Simulation summary

H at an interstitial site in amorphous In-Sn oxide (In:Sn = 9:1 at. ratio) | HISS (remark: a learned potential made the glass; not checked against measurements) | standard deviation among samples of the +1/-1 charge-state transition level, taking the energetically most favourable site for each charge and only hydridic H at charge -1 0.17 eV
amorphous phase of In-Ga-Zn-O with 2:1:3 cation stoichiometry, O atom (bonded to 2 In and 1 Ga; 3.73 Å from the defect) at interstitial H (charge +1; as a hydroxyl; nearest metals Zn at 2.3 Å, Ga at 2.5 Å, Ga at 2.6 Å, In at 2.6 Å and In at 2.9 Å) | DFT (r2SCAN) (remark: not checked against measurements; a learned potential made the glass; without the cell's charged background, about 0.2 eV higher per unit of positive charge; with the core hole its sign may differ) | initial-state chemical shift of the O 1s binding energy from its mean in the defect-free film -0.02 eV | change in the atom's initial-state O 1s binding energy on introducing the defect 0.13 eV
oxygen vacancy in amorphous mixed In–Ga oxide, metal ratio In:Ga = 3:1, average of 5 sites, O surrounded by 2 In + 1 Ga, Fermi level set to the CBM, referenced to ½O2 | hybrid DFT (HSE06) (remark: a learned potential made the glass; not checked against measurements) | E^f (q = +2) 2.36 eV
gaseous Hf2(NMe2)8 in the saturated vapor over solid Hf2(NMe2)8, molecular crystal, SG C2/c, 2 f.u./primitive cell | PBE0-D4//rev-vdW-DF2 (remark: the same calculation in rev-vdW-DF2 missed its lab check on differences between like compounds; melting and decomposition are ignored; this method overstates metal-organics' vapor pressures, on average over tenfold; a very soft mode may overstate the entropy and pressure) | vapor mole fraction yi at P_sat = 1 Torr 9.2e-12
adsorbate-free Ta(110) surface, ordered monolayer of the amine C12H27N (R-NH2 → RNH2*, R = dodecyl), areal density 3.72 nm⁻², 2-molecule supercell | optB88-vdW on rev-vdW-DF2 geometries (remark: not checked against measurements; noisy by about 0.05 eV) | work function of the surface without the monolayer 4.99 eV
amorphous indium-gallium oxide (2:1 In:Ga), O atom (bonded to 3 In; 2.95 Å from the defect) at an O vacancy holding two H (charge 0; as two H on metals; the missing O was bonded to 1 In and 2 Ga; nearest metals Ga at 2.0 Å, Ga at 2.1 Å, In at 2.4 Å, In at 2.9 Å and Ga at 3.6 Å) | DFT (r2SCAN) (remark: not checked against measurements; a learned potential made the glass; with the core hole its sign may differ) | initial-state chemical shift of the O 1s binding energy from its mean in the defect-free film 0.16 eV | change in the atom's initial-state O 1s binding energy on introducing the defect -0.05 eV
a rearranged form of bare β-Ga2O3(010), after adsorbing 15.3 HCl per nm², 1.37 nm² cell | r2SCAN+rVV10 (remark: a rebuilt layer, which a real surface needn't reach; from a provisional projection) | ⟨ICOHP⟩ of intact Ga–O back bonds before modification (lifted surface Ga bearing 2 added Cl) -5.23 eV
aqueous-phase H2O2 oxidation of the Si(OH)3-Si(SiH3)3 cluster model of Si at its Si-Si bond, stepwise oxidative pathway, 1 M etchant, 3 added explicit waters | LC-ωPBE-D3(BJ)/SMD//B3LYP-D4 (remark: this method missed its lab check; the change with temperature is unreliable) | log10(k_Eyring/s⁻¹) per bond at 80 °C with 1 mol/L etchant -5.8
Li on Ru's site in amorphous Ru50Ti50, mean over sites | RPBE on r2SCAN geometries (remark: not checked against measurements; a learned potential made the glass; only 2 sites gave a value; sites were chosen for an easy hop of the host's atom) | jump barrier into an adjacent ruthenium vacancy 0.30 eV
gas-phase reaction ZrCl3(NHtBu) → ZrCl3(NH2) + Me2C=CH2 | ωB97M-V//PBE0-D3(BJ) (remark: not checked against measurements) | reaction Gibbs free energy at 500 K and 1 bar -23 kJ mol⁻¹
CoSn (P6/mmm), CoSn-type structure, in shear on (0001) along [-12-10], other stresses relaxed | DFT (r2SCAN) (remark: run without spin, though a magnetic state lies lower at the highest stress) | relative volume change at 1.4% shear strain 0.0 % | relative volume change at 3.5% shear strain 0.1 % | relative volume change at 7% shear strain 0.3 % | relative volume change at 10.5% shear strain 0.6 % | relative volume change at 14% shear strain 1.1 % | relative volume change at 17.5% shear strain 1.6 %
amorphous indium-gallium oxide (1:2 In:Ga), O atom (of a hydroxyl; neighbours Ga at 1.87 Å (which has 4 O), Ga at 2.20 Å (5 O), Ga at 2.31 Å (5 O); H at 1.008 Å; 1.01 Å from the defect) at interstitial H (charge +1; as a hydroxyl; nearest metals Ga at 2.2 Å, Ga at 2.4 Å, Ga at 2.7 Å, Ga at 2.7 Å and Ga at 2.8 Å), convolved with a 1 eV broadening function, energies calibrated on the observed peak of ZnO | r2SCAN with a full core hole (remark: such values missed their lab check; a learned potential made the glass; includes a lasting rearrangement of the glass) | E_onset (O K-edge, σ = 0.25 Mb) 534.05 eV | center of gravity of the O K-edge absorption from 528 to 548 eV 539.63 eV | O K-edge XANES peak energy (peak 1 of 2) 536.0 eV | O K-edge XAS peak position (peak 2 of 2) 538.9 eV
CHF3 on CH3-terminated Si(111), all top-layer Si dangling bonds capped by CH3, adsorbed without dissociation, 0.87/nm² | r2SCAN+rVV10 | slab deformation energy 0.00 eV | E_def(adsorbate) 0.00 eV | adsorbate-slab interaction energy, excluding deformation energies -0.18 eV | non-local dispersion part of the adsorption energy -0.11 eV | adsorption-induced change in zero-point energy 0.01 eV | top harmonic vibrational wavenumber of the adsorbate 3107 cm-1
gas-phase ligand exchange Hf(N(CH3)2)3Cp + BH3 → HfH(N(CH3)2)2Cp + BH2N(CH3)2 | r2SCAN-D4//ωB97X-D3(BJ) (remark: not checked against measurements) | enthalpy of the singlet transition state for step 2 of 2 relative to the separated reactants at 298 K -130.4 kJ mol⁻¹
InP (F-43m) with Ca on 6.25% of the In sites (1.2×10²¹ cm⁻³), periodic array of neutral dopants, at the undoped r2SCAN+rVV10 lattice, no spin-orbit coupling | HSE06 on r2SCAN geometries (remark: this method missed its lab check) | optical band gap widening 0.633 eV | m*h,opt 0.679 m_e | bare free-carrier plasmon energy 1.58 eV
hydroxylated rutile SnO2(110), with 4.7 terminal OH and 4.7 bridging OH per nm², reaction O-ZnCl* + H2O → O-Zn(OH)* + HCl (co-reactant's ligand exchange; following O-H* + ZnCl2 → O-ZnCl* + HCl; the grafted Zn is bonded to one O and one OH of the surface), 1.29 nm² cell | RPBE//r2SCAN+rVV10 (remark: r2SCAN+rVV10 missed its lab check on barriers; a lower path may exist; no saddle was found; other bonds change too; sensitive to the slab's thickness) | Ea from the adsorbed state 1.51 eV